DFT results

Ag2Ga2SeTe3 in #25, at 4.5 GPa by PET-OMat-S (machine-learned potential) => volume 22.6 Å³/atom
AsTe in #225, -1% biaxial strain in the (111) plane by LDA => volume 24.7 Å³/atom